Relaxed structures from a DFT study of these cases:
- MoCl5 adsorbed on a full inhibitor layer of phenylphosphonic acid (bound by PhPO3H2 → PC6H6O3* + ½ H2; 2.0 per nm²) on bare Mo(110)
- the reaction MoCl5 → MoCl4* + Cl* at a full inhibitor layer of phenylphosphonic acid (bound by PhPO3H2 → PC6H6O3* + ½ H2; 2.0 per nm²) on bare Mo(110)
- MoCl5 adsorbed on a full inhibitor layer of phenylphosphonic acid (bound by PhPO3H2 → PC6H6O3* + ½ H2; 2.0 per nm²), less one molecule per cell, on bare Mo(110)
- the reaction MoCl5 → MoCl4* + Cl* at a full inhibitor layer of phenylphosphonic acid (bound by PhPO3H2 → PC6H6O3* + ½ H2; 2.0 per nm²), less one molecule per cell, on bare Mo(110)

They can include metastable forms and reference structures, such as a clean host or a free molecule. Learned potentials proposed many of the starting structures, and made any amorphous part.

A slab (C18Cl5H18Mo89O9P3, net moment 2.1 μB), relaxed in r2SCAN+rVV10 with the first 44 atoms held:
142
Lattice="12.9631 0 0 -6.1003 11.8623 0 0 0 27.5" pbc="T T F"
Mo 6.482 0 6
Mo 9.15 0.539 6
Mo 11.819 1.078 6
Mo 1.525 1.618 6
Mo 4.194 2.157 6
Mo 6.863 2.696 6
Mo 9.532 3.235 6
Mo -0.762 3.774 6
Mo 1.906 4.314 6
Mo 4.575 4.853 6
Mo 7.244 5.392 6
Mo -3.05 5.931 6
Mo -0.381 6.47 6
Mo 2.288 7.01 6
Mo 4.957 7.549 6
Mo 7.625 8.088 6
Mo -2.669 8.627 6
Mo 0 9.166 6
Mo 2.669 9.706 6
Mo 5.338 10.245 6
Mo -4.957 10.784 6
Mo -2.288 11.323 6
Mo 0 0 8.223
Mo 2.669 0.539 8.223
Mo 5.338 1.078 8.223
Mo 8.007 1.618 8.223
Mo 10.676 2.157 8.223
Mo 0.381 2.696 8.223
Mo 3.05 3.235 8.223
Mo 5.719 3.774 8.223
Mo 8.388 4.314 8.223
Mo -1.906 4.853 8.223
Mo 0.763 5.392 8.223
Mo 3.431 5.931 8.223
Mo 6.1 6.47 8.223
Mo 8.769 7.01 8.223
Mo -1.525 7.549 8.223
Mo 1.144 8.088 8.223
Mo 3.813 8.627 8.223
Mo 6.482 9.166 8.223
Mo -3.813 9.706 8.223
Mo -1.144 10.245 8.223
Mo 1.525 10.784 8.223
Mo 4.194 11.323 8.223
Mo 1.522 1.605 10.432
Mo 6.86 2.701 10.413
Mo -0.773 3.765 10.426
Mo 4.576 4.865 10.414
Mo -3.038 5.933 10.427
Mo 2.282 7.018 10.429
Mo 0.011 9.158 10.411
Mo 5.338 10.248 10.405
Mo 6.487 0.017 10.451
Mo 9.153 0.55 10.473
Mo 11.824 1.057 10.463
Mo 4.193 2.153 10.473
Mo 9.513 3.244 10.461
Mo 1.903 4.309 10.476
Mo 7.271 5.391 10.46
Mo -0.37 6.46 10.466
Mo 4.95 7.576 10.463
Mo 7.623 8.077 10.479
Mo -2.678 8.612 10.464
Mo 2.687 9.708 10.473
Mo -4.964 10.767 10.496
Mo -2.296 11.324 10.47
Mo 12.895 0.005 12.536
Mo 8.386 4.328 12.547
Mo 3.886 8.641 12.539
Mo 5.339 1.143 12.615
Mo 10.643 2.147 12.65
Mo 3.013 3.214 12.554
Mo 5.693 3.792 12.643
Mo 0.781 5.381 12.576
Mo 6.125 6.481 12.635
Mo -1.539 7.525 12.62
Mo -3.867 9.755 12.623
Mo -1.104 10.212 12.59
Mo 1.543 10.765 12.6
Mo 2.687 0.557 12.666
Mo 7.937 1.595 12.692
Mo 0.357 2.708 12.688
Mo -1.892 4.831 12.676
Mo 3.442 5.913 12.669
Mo 8.817 7.069 12.734
Mo 1.148 8.062 12.697
Mo 4.154 11.308 12.734
Mo 6.503 9.187 12.75
O 4.177 0.91 14.493
O -3.68 10.972 14.527
C 4.097 4.271 14.578
C 10.34 3.592 14.739
C -0.247 4.267 14.674
C 6.453 4.991 14.672
C 4.616 6.687 14.746
C -1.435 8.826 14.692
C 0.282 10.628 14.67
O 8.149 1.457 14.763
C -0.82 1.86 14.753
C 10.714 2.182 14.813
C 5.494 3.929 14.81
C 3.65 5.634 14.838
C 6.05 6.394 14.787
O 8.597 7.213 14.801
C -0.368 7.842 14.763
O 6.715 8.98 14.797
C 1.329 9.627 14.761
C -1.108 10.234 14.779
O 3.932 11.496 14.794
C 0.167 2.89 14.881
H 3.386 3.489 14.877
C -1.647 4.633 14.855
C 1.001 8.243 14.92
H 7.468 4.778 15
H 0.492 5.018 14.982
H -2.416 8.522 15.048
H 0.527 11.63 15.011
H 12.423 0.854 15.073
H 9.333 3.825 15.08
H 4.324 7.676 15.106
H 2.297 9.949 15.132
H -0.626 6.876 15.172
P -2.343 11.429 15.152
P 9.512 0.989 15.305
H 5.776 2.981 15.263
P 7.203 7.619 15.327
H 1.103 2.668 15.379
H -1.936 5.53 15.389
H 2.744 5.788 15.41
H 1.684 7.601 15.46
O -2.606 11.637 16.669
O 9.363 0.834 16.859
O 7.294 7.714 16.882
H 4.231 0.239 17.139
H 8.514 1.166 17.211
Cl 7.879 3.864 17.419
H 6.751 7.051 17.377
Cl 3.523 3.056 17.521
Cl 6.157 1.068 17.64
Mo 5.712 3.438 18.136
Cl 5.278 5.79 18.173
Cl 5.816 3.168 20.341

A slab (C18H18Mo88O9P3), relaxed in r2SCAN+rVV10 with the first 44 atoms held:
136
Lattice="12.9631 0 0 -6.1003 11.8623 0 0 0 25" pbc="T T F"
Mo 6.482 0 6
Mo 9.15 0.539 6
Mo 11.819 1.078 6
Mo 1.525 1.618 6
Mo 4.194 2.157 6
Mo 6.863 2.696 6
Mo 9.532 3.235 6
Mo -0.762 3.774 6
Mo 1.906 4.314 6
Mo 4.575 4.853 6
Mo 7.244 5.392 6
Mo -3.05 5.931 6
Mo -0.381 6.47 6
Mo 2.288 7.01 6
Mo 4.957 7.549 6
Mo 7.625 8.088 6
Mo -2.669 8.627 6
Mo 0 9.166 6
Mo 2.669 9.706 6
Mo 5.338 10.245 6
Mo -4.957 10.784 6
Mo -2.288 11.323 6
Mo 0 0 8.223
Mo 2.669 0.539 8.223
Mo 5.338 1.078 8.223
Mo 8.007 1.618 8.223
Mo 10.676 2.157 8.223
Mo 0.381 2.696 8.223
Mo 3.05 3.235 8.223
Mo 5.719 3.774 8.223
Mo 8.388 4.314 8.223
Mo -1.906 4.853 8.223
Mo 0.763 5.392 8.223
Mo 3.431 5.931 8.223
Mo 6.1 6.47 8.223
Mo 8.769 7.01 8.223
Mo -1.525 7.549 8.223
Mo 1.144 8.088 8.223
Mo 3.813 8.627 8.223
Mo 6.482 9.166 8.223
Mo -3.813 9.706 8.223
Mo -1.144 10.245 8.223
Mo 1.525 10.784 8.223
Mo 4.194 11.323 8.223
Mo 1.524 1.608 10.432
Mo 6.86 2.696 10.425
Mo -0.774 3.766 10.424
Mo 4.579 4.863 10.419
Mo -3.038 5.938 10.433
Mo 2.284 7.015 10.429
Mo 0.01 9.159 10.409
Mo 5.338 10.247 10.409
Mo 6.485 0.017 10.456
Mo 9.152 0.548 10.477
Mo 11.822 1.058 10.46
Mo 4.197 2.155 10.475
Mo 9.512 3.243 10.462
Mo 1.905 4.31 10.471
Mo 7.267 5.388 10.465
Mo -0.37 6.462 10.463
Mo 4.951 7.57 10.464
Mo 7.622 8.075 10.477
Mo -2.677 8.616 10.464
Mo 2.688 9.706 10.471
Mo -4.965 10.769 10.49
Mo -2.294 11.325 10.468
Mo 12.896 0.011 12.53
Mo 8.389 4.323 12.543
Mo 3.881 8.639 12.536
Mo 5.335 1.142 12.624
Mo 10.639 2.147 12.649
Mo 3.02 3.215 12.552
Mo 0.78 5.381 12.566
Mo 6.125 6.478 12.649
Mo -1.535 7.534 12.623
Mo -3.875 9.753 12.611
Mo -1.111 10.219 12.597
Mo 1.538 10.765 12.603
Mo 2.689 0.556 12.651
Mo 7.938 1.589 12.708
Mo 0.364 2.71 12.679
Mo 5.697 3.791 12.666
Mo -1.892 4.835 12.674
Mo 3.442 5.914 12.672
Mo 8.814 7.07 12.724
Mo 1.153 8.06 12.694
Mo 6.496 9.192 12.731
Mo 4.155 11.302 12.729
O -3.695 10.974 14.538
O 4.187 0.906 14.572
C 4.092 4.264 14.631
C -0.793 1.866 14.723
C 10.356 3.594 14.721
C -0.235 4.278 14.661
C 6.447 4.991 14.722
C 4.608 6.69 14.733
C -1.42 8.797 14.697
C 0.292 10.616 14.675
O 8.172 1.46 14.839
C 10.739 2.184 14.807
C 5.49 3.927 14.844
C -1.635 4.641 14.849
C 3.641 5.633 14.848
C 6.047 6.399 14.809
O 8.597 7.198 14.841
C -0.347 7.823 14.767
O 6.667 9 14.822
C 1.343 9.621 14.758
C -1.098 10.21 14.795
O 3.964 11.475 14.829
C 0.188 2.902 14.868
H 3.378 3.48 14.917
C 1.022 8.232 14.911
H 12.45 0.857 15.038
H 9.344 3.823 15.049
H 7.467 4.779 15.04
H 0.503 5.034 14.959
H 0.536 11.619 15.01
H 4.307 7.686 15.066
H -2.398 8.487 15.055
H 2.312 9.948 15.121
P -2.328 11.388 15.126
H -0.596 6.852 15.168
P 9.561 0.982 15.286
H 5.766 2.994 15.32
P 7.2 7.638 15.285
H 1.129 2.687 15.358
H -1.924 5.536 15.387
H 2.717 5.807 15.385
H 1.714 7.591 15.44
O -2.503 11.509 16.703
O 9.469 0.815 16.88
O 7.344 7.752 16.878
H 2.783 0.096 16.96
H 6.674 8.337 17.247
H 8.834 1.428 17.264

A slab (C18Cl5H18Mo89O9P3, net moment 0.9 μB), relaxed in r2SCAN+rVV10 with the first 44 atoms held:
142
Lattice="12.9631 0 0 -6.1003 11.8623 0 0 0 27.5" pbc="T T F"
Mo 6.482 0 6
Mo 9.15 0.539 6
Mo 11.819 1.078 6
Mo 1.525 1.618 6
Mo 4.194 2.157 6
Mo 6.863 2.696 6
Mo 9.532 3.235 6
Mo -0.762 3.774 6
Mo 1.906 4.314 6
Mo 4.575 4.853 6
Mo 7.244 5.392 6
Mo -3.05 5.931 6
Mo -0.381 6.47 6
Mo 2.288 7.01 6
Mo 4.957 7.549 6
Mo 7.625 8.088 6
Mo -2.669 8.627 6
Mo 0 9.166 6
Mo 2.669 9.706 6
Mo 5.338 10.245 6
Mo -4.957 10.784 6
Mo -2.288 11.323 6
Mo 0 0 8.223
Mo 2.669 0.539 8.223
Mo 5.338 1.078 8.223
Mo 8.007 1.618 8.223
Mo 10.676 2.157 8.223
Mo 0.381 2.696 8.223
Mo 3.05 3.235 8.223
Mo 5.719 3.774 8.223
Mo 8.388 4.314 8.223
Mo -1.906 4.853 8.223
Mo 0.763 5.392 8.223
Mo 3.431 5.931 8.223
Mo 6.1 6.47 8.223
Mo 8.769 7.01 8.223
Mo -1.525 7.549 8.223
Mo 1.144 8.088 8.223
Mo 3.813 8.627 8.223
Mo 6.482 9.166 8.223
Mo -3.813 9.706 8.223
Mo -1.144 10.245 8.223
Mo 1.525 10.784 8.223
Mo 4.194 11.323 8.223
Mo 6.494 0.034 10.442
Mo 9.157 0.591 10.444
Mo 11.835 1.056 10.441
Mo 1.52 1.617 10.435
Mo 9.53 3.247 10.442
Mo -0.747 3.761 10.43
Mo 4.561 4.864 10.444
Mo 9.914 5.926 10.425
Mo 0.013 9.192 10.445
Mo 5.344 10.239 10.413
Mo 4.189 2.161 10.475
Mo 6.849 2.685 10.452
Mo 1.921 4.321 10.488
Mo 7.24 5.372 10.452
Mo -0.364 6.479 10.486
Mo 2.268 7.017 10.496
Mo 4.944 7.543 10.452
Mo 7.633 8.047 10.458
Mo -2.684 8.621 10.459
Mo 2.686 9.737 10.452
Mo -4.966 10.754 10.492
Mo -2.285 11.345 10.452
Mo 8.378 4.325 12.538
Mo -1.591 7.549 12.54
Mo -1.041 10.228 12.531
Mo 2.67 0.549 12.557
Mo 10.718 2.243 12.647
Mo 0.341 2.712 12.629
Mo 3.078 3.179 12.629
Mo 5.714 3.683 12.643
Mo -1.956 4.945 12.649
Mo 3.888 8.738 12.607
Mo -3.816 9.718 12.593
Mo 1.617 10.767 12.564
Mo 5.407 1.02 12.701
Mo 7.999 1.567 12.673
Mo 0.686 5.26 12.704
Mo 6.075 6.397 12.658
Mo 8.793 7.095 12.678
Mo 1.189 8.152 12.685
Mo 6.497 9.096 12.688
Mo 4.214 11.447 12.658
Mo 6.848 11.772 12.675
Mo 3.493 5.894 12.754
O -3.072 11.008 14.325
Cl 1.724 6.564 14.458
C 10.057 3.836 14.625
C 6.719 4.784 14.587
Cl -0.753 8.646 14.553
C -0.799 2.537 14.672
Cl 2.565 9.448 14.748
O 5.079 0.578 14.802
C 10.697 2.542 14.793
C 4.579 3.637 14.814
C -0.032 3.798 14.751
H 7.778 4.771 14.814
C 6.138 6.103 14.817
O 6.638 8.716 14.815
Mo 5.089 10.086 14.766
O 4.028 11.801 14.789
O 8.234 1.597 14.851
C 5.993 3.572 14.851
H 9.013 3.818 14.897
C 3.933 4.918 14.888
C -2.193 5.037 14.889
C -0.783 5.035 14.851
C 4.683 6.15 14.854
O 8.594 7.105 14.853
H -0.315 1.703 15.153
H 6.513 2.694 15.2
H 4.02 2.774 15.156
H -2.723 5.91 15.24
Cl -5.871 11.454 15.208
H 0.884 3.743 15.334
H -0.322 5.899 15.299
H 4.23 7.016 15.324
P 9.63 1.28 15.353
H 3.003 4.917 15.437
P 7.193 7.381 15.357
P -2.232 11.746 15.386
O 2.934 1.01 16.016
H 2.008 0.717 16.09
H -3.703 9.652 16.697
C -1.776 10.627 16.68
H 0.238 11.37 16.824
O 9.604 1.074 16.921
O 7.257 7.58 16.925
C -2.704 9.679 17.118
H 9.984 0.22 17.203
H 6.573 8.209 17.24
Cl 4.879 9.811 17.235
C -0.479 10.645 17.193
C -2.325 8.738 18.063
C -0.109 9.7 18.14
H -3.039 7.992 18.389
H 0.902 9.697 18.53
C -1.028 8.747 18.57
H -0.73 8.003 19.299

A slab (C12Cl5H12Mo89O6P2, net moment 1 μB), relaxed in r2SCAN+rVV10 with the first 44 atoms held:
126
Lattice="12.9631 0 0 -6.1003 11.8623 0 0 0 25" pbc="T T F"
Mo 6.482 0 6
Mo 9.15 0.539 6
Mo 11.819 1.078 6
Mo 1.525 1.618 6
Mo 4.194 2.157 6
Mo 6.863 2.696 6
Mo 9.532 3.235 6
Mo -0.762 3.774 6
Mo 1.906 4.314 6
Mo 4.575 4.853 6
Mo 7.244 5.392 6
Mo -3.05 5.931 6
Mo -0.381 6.47 6
Mo 2.288 7.01 6
Mo 4.957 7.549 6
Mo 7.625 8.088 6
Mo -2.669 8.627 6
Mo 0 9.166 6
Mo 2.669 9.706 6
Mo 5.338 10.245 6
Mo -4.957 10.784 6
Mo -2.288 11.323 6
Mo 0 0 8.223
Mo 2.669 0.539 8.223
Mo 5.338 1.078 8.223
Mo 8.007 1.618 8.223
Mo 10.676 2.157 8.223
Mo 0.381 2.696 8.223
Mo 3.05 3.235 8.223
Mo 5.719 3.774 8.223
Mo 8.388 4.314 8.223
Mo -1.906 4.853 8.223
Mo 0.763 5.392 8.223
Mo 3.431 5.931 8.223
Mo 6.1 6.47 8.223
Mo 8.769 7.01 8.223
Mo -1.525 7.549 8.223
Mo 1.144 8.088 8.223
Mo 3.813 8.627 8.223
Mo 6.482 9.166 8.223
Mo -3.813 9.706 8.223
Mo -1.144 10.245 8.223
Mo 1.525 10.784 8.223
Mo 4.194 11.323 8.223
Mo 11.811 1.075 10.431
Mo 1.504 1.598 10.431
Mo 6.858 2.677 10.444
Mo 9.497 3.261 10.419
Mo -0.776 3.771 10.442
Mo 4.584 4.854 10.418
Mo -3.037 5.936 10.44
Mo 2.294 7.008 10.447
Mo 0.024 9.157 10.42
Mo 9.143 0.542 10.457
Mo 4.193 2.143 10.477
Mo 1.91 4.316 10.463
Mo 7.245 5.4 10.46
Mo -0.353 6.459 10.454
Mo 4.954 7.588 10.465
Mo 7.627 8.091 10.485
Mo -2.666 8.609 10.461
Mo 2.692 9.712 10.485
Mo 5.357 10.293 10.46
Mo -4.962 10.769 10.479
Mo -2.301 11.304 10.469
Mo 0.37 11.858 10.462
Mo 3.041 3.217 12.537
Mo 8.367 4.304 12.544
Mo 2.705 0.556 12.602
Mo 5.316 1.082 12.64
Mo 7.924 1.577 12.567
Mo 10.619 2.211 12.566
Mo 0.356 2.697 12.617
Mo -1.907 4.904 12.568
Mo 0.757 5.339 12.59
Mo 6.098 6.474 12.647
Mo -1.516 7.495 12.611
Mo 3.902 8.668 12.551
Mo -1.08 10.157 12.612
Mo 1.557 10.783 12.64
Mo 0.012 0.051 12.718
Mo 5.713 3.758 12.683
Mo 3.468 5.906 12.661
Mo 8.801 7.075 12.72
Mo 1.196 8.037 12.683
Mo 6.497 9.191 12.729
Mo -3.833 9.731 12.669
Mo 4.215 11.44 12.748
O 3.871 0.557 14.516
Cl 10.046 3.787 14.607
C 4.089 4.221 14.618
C -1.274 8.58 14.715
C 1.432 9.511 14.737
O -3.6 10.212 14.739
C 0.346 10.478 14.713
C 6.445 4.949 14.763
C 3.631 5.587 14.839
C 6.035 6.352 14.819
C 4.599 6.641 14.751
O 8.566 7.191 14.797
C -0.18 7.642 14.786
O 6.63 8.957 14.795
C -1.013 10.006 14.828
Mo 11.665 1.668 14.851
H 3.373 3.44 14.911
Cl 0.443 3.55 14.94
C 5.484 3.892 14.865
C 1.165 8.108 14.901
H -2.253 8.239 15.042
H 7.457 4.737 15.1
H -0.396 6.64 15.143
H 4.303 7.635 15.092
H 2.388 9.851 15.114
H 0.557 11.473 15.095
Cl 0.399 0.084 15.157
P -2.382 11.017 15.178
Cl 3.995 11.664 15.2
P 7.17 7.608 15.285
H 5.746 2.97 15.368
H 2.702 5.735 15.376
H 1.897 7.498 15.408
O -2.465 11.272 16.74
O 7.226 7.699 16.87
H 2.955 0.051 16.988
Cl 11.377 2.11 17.183
H 7.368 8.6 17.186

A slab (C12Cl5H12Mo89O6P2, net moment 1 μB), relaxed in r2SCAN+rVV10 with the first 44 atoms held:
126
Lattice="12.9631 0 0 -6.1003 11.8623 0 0 0 25" pbc="T T F"
Mo 6.482 0 6
Mo 9.15 0.539 6
Mo 11.819 1.078 6
Mo 1.525 1.618 6
Mo 4.194 2.157 6
Mo 6.863 2.696 6
Mo 9.532 3.235 6
Mo -0.762 3.774 6
Mo 1.906 4.314 6
Mo 4.575 4.853 6
Mo 7.244 5.392 6
Mo -3.05 5.931 6
Mo -0.381 6.47 6
Mo 2.288 7.01 6
Mo 4.957 7.549 6
Mo 7.625 8.088 6
Mo -2.669 8.627 6
Mo 0 9.166 6
Mo 2.669 9.706 6
Mo 5.338 10.245 6
Mo -4.957 10.784 6
Mo -2.288 11.323 6
Mo 0 0 8.223
Mo 2.669 0.539 8.223
Mo 5.338 1.078 8.223
Mo 8.007 1.618 8.223
Mo 10.676 2.157 8.223
Mo 0.381 2.696 8.223
Mo 3.05 3.235 8.223
Mo 5.719 3.774 8.223
Mo 8.388 4.314 8.223
Mo -1.906 4.853 8.223
Mo 0.763 5.392 8.223
Mo 3.431 5.931 8.223
Mo 6.1 6.47 8.223
Mo 8.769 7.01 8.223
Mo -1.525 7.549 8.223
Mo 1.144 8.088 8.223
Mo 3.813 8.627 8.223
Mo 6.482 9.166 8.223
Mo -3.813 9.706 8.223
Mo -1.144 10.245 8.223
Mo 1.525 10.784 8.223
Mo 4.194 11.323 8.223
Mo 6.476 0.002 10.447
Mo 9.131 0.527 10.439
Mo 6.866 2.697 10.438
Mo 4.587 4.863 10.418
Mo -3.032 5.949 10.436
Mo 2.283 7.004 10.44
Mo 0.004 9.15 10.413
Mo 5.328 10.254 10.417
Mo 11.832 1.079 10.458
Mo 1.536 1.615 10.452
Mo 4.213 2.161 10.468
Mo 9.525 3.258 10.456
Mo -0.767 3.76 10.466
Mo 1.905 4.309 10.48
Mo 7.265 5.395 10.463
Mo -0.38 6.451 10.468
Mo 4.949 7.574 10.462
Mo 7.618 8.086 10.472
Mo -2.672 8.625 10.452
Mo 2.671 9.687 10.46
Mo -4.962 10.772 10.479
Mo -2.29 11.332 10.481
Mo 12.884 0.007 12.543
Mo 3.082 3.22 12.533
Mo 2.74 0.552 12.616
Mo 5.384 1.128 12.649
Mo 7.935 1.571 12.601
Mo 10.631 2.162 12.586
Mo 8.394 4.342 12.562
Mo 0.793 5.366 12.603
Mo 6.117 6.502 12.643
Mo -1.526 7.538 12.616
Mo 3.867 8.658 12.554
Mo -3.868 9.746 12.608
Mo -1.092 10.198 12.608
Mo 1.531 10.739 12.629
Mo 4.11 11.333 12.608
Mo 0.357 2.715 12.731
Mo 5.724 3.806 12.686
Mo -1.968 4.855 12.704
Mo 3.462 5.92 12.674
Mo 8.799 7.124 12.686
Mo 1.157 8.041 12.703
Mo 6.483 9.236 12.733
O -3.638 10.885 14.491
O 4.192 0.873 14.552
C 4.115 4.297 14.636
Cl 9.654 1.184 14.681
C 4.625 6.723 14.725
C -1.404 8.773 14.703
C 0.328 10.569 14.727
Cl 0.294 1.057 14.815
Mo -1.34 2.934 14.831
C 6.468 5.028 14.76
C 3.664 5.666 14.846
C 6.062 6.434 14.811
O 8.594 7.358 14.786
C -0.354 7.781 14.779
O 6.638 9.051 14.799
C 1.361 9.56 14.801
C -1.068 10.182 14.817
H 3.4 3.52 14.933
C 5.511 3.97 14.867
C 1.022 8.168 14.923
Cl 0.655 4.362 14.96
Cl 10.133 4.805 15.037
H -2.395 8.472 15.031
H 7.483 4.812 15.089
H -0.624 6.799 15.148
H 4.323 7.716 15.065
P -2.31 11.355 15.12
H 0.58 11.566 15.075
H 2.33 9.866 15.18
P 7.182 7.698 15.279
H 5.778 3.043 15.358
H 2.742 5.834 15.384
H 1.697 7.511 15.454
O -2.54 11.5 16.68
H 2.824 0.221 16.911
O 7.217 7.73 16.868
Cl 11.533 2.572 17.208
H 7.763 8.433 17.239

A slab (C12H12Mo88O6P2), relaxed in r2SCAN+rVV10 with the first 44 atoms held:
120
Lattice="12.9631 0 0 -6.1003 11.8623 0 0 0 25" pbc="T T F"
Mo 6.482 0 6
Mo 9.15 0.539 6
Mo 11.819 1.078 6
Mo 1.525 1.618 6
Mo 4.194 2.157 6
Mo 6.863 2.696 6
Mo 9.532 3.235 6
Mo -0.762 3.774 6
Mo 1.906 4.314 6
Mo 4.575 4.853 6
Mo 7.244 5.392 6
Mo -3.05 5.931 6
Mo -0.381 6.47 6
Mo 2.288 7.01 6
Mo 4.957 7.549 6
Mo 7.625 8.088 6
Mo -2.669 8.627 6
Mo 0 9.166 6
Mo 2.669 9.706 6
Mo 5.338 10.245 6
Mo -4.957 10.784 6
Mo -2.288 11.323 6
Mo 0 0 8.223
Mo 2.669 0.539 8.223
Mo 5.338 1.078 8.223
Mo 8.007 1.618 8.223
Mo 10.676 2.157 8.223
Mo 0.381 2.696 8.223
Mo 3.05 3.235 8.223
Mo 5.719 3.774 8.223
Mo 8.388 4.314 8.223
Mo -1.906 4.853 8.223
Mo 0.763 5.392 8.223
Mo 3.431 5.931 8.223
Mo 6.1 6.47 8.223
Mo 8.769 7.01 8.223
Mo -1.525 7.549 8.223
Mo 1.144 8.088 8.223
Mo 3.813 8.627 8.223
Mo 6.482 9.166 8.223
Mo -3.813 9.706 8.223
Mo -1.144 10.245 8.223
Mo 1.525 10.784 8.223
Mo 4.194 11.323 8.223
Mo 1.524 1.619 10.44
Mo 6.865 2.69 10.432
Mo -0.769 3.769 10.446
Mo 4.583 4.862 10.426
Mo -3.036 5.934 10.435
Mo 2.296 7.018 10.437
Mo 0.01 9.154 10.417
Mo 5.334 10.261 10.423
Mo 9.139 0.541 10.455
Mo 11.818 1.081 10.461
Mo 4.197 2.151 10.488
Mo 9.532 3.243 10.464
Mo 1.911 4.318 10.477
Mo 7.265 5.394 10.459
Mo -0.359 6.463 10.463
Mo 4.954 7.575 10.466
Mo 7.617 8.078 10.48
Mo -2.678 8.613 10.468
Mo 2.669 9.697 10.473
Mo -4.959 10.772 10.48
Mo -2.293 11.325 10.477
Mo 0.371 11.86 10.457
Mo 12.917 0.046 12.539
Mo 5.36 1.133 12.64
Mo 7.969 1.617 12.572
Mo 10.667 2.178 12.588
Mo 0.36 2.705 12.607
Mo 2.992 3.209 12.576
Mo 8.407 4.335 12.559
Mo -1.9 4.831 12.599
Mo 0.739 5.335 12.557
Mo 6.121 6.486 12.648
Mo -1.533 7.505 12.615
Mo 3.882 8.664 12.553
Mo -3.872 9.738 12.598
Mo -1.098 10.2 12.602
Mo 1.563 10.79 12.644
Mo 4.167 11.357 12.592
Mo 2.677 0.555 12.688
Mo 5.714 3.779 12.678
Mo 3.454 5.927 12.668
Mo 1.165 8.059 12.694
Mo 6.479 9.222 12.747
Mo 8.81 7.063 12.751
O -3.67 10.929 14.522
O 4.202 0.865 14.572
C 4.098 4.266 14.619
C 6.458 4.992 14.729
C 4.609 6.686 14.742
C -1.395 8.749 14.693
C 0.311 10.573 14.71
C 5.495 3.934 14.849
C 3.642 5.631 14.842
C 6.049 6.399 14.812
O 8.582 7.229 14.836
C -0.322 7.776 14.765
O 6.657 9.014 14.834
C 1.359 9.583 14.791
C -1.081 10.164 14.804
H 3.377 3.485 14.903
C 1.046 8.188 14.915
H 7.481 4.774 15.045
H -2.377 8.432 15.037
H -0.576 6.784 15.126
H 4.309 7.681 15.08
P -2.311 11.345 15.127
H 0.546 11.576 15.05
H 2.326 9.906 15.161
H 5.761 3.006 15.338
P 7.183 7.649 15.296
H 2.704 5.792 15.357
H 1.738 7.544 15.439
O -2.499 11.474 16.7
H 2.881 0.205 16.948
O 7.276 7.753 16.891
H 6.979 8.615 17.202
